Calculated properties

With HSE06 (relaxed in HSE06), we obtain for amorphous indium gallium oxide (1:2 In:Ga) with one O replaced by F (averaged over sites) (remark: a learned potential made the glass; not checked against measurements; some sites trap no further electrons; some of its traps are shallow in r2SCAN, and may ionise in a larger cell) a transition level below conduction band (+1/-1) of -0.48 eV.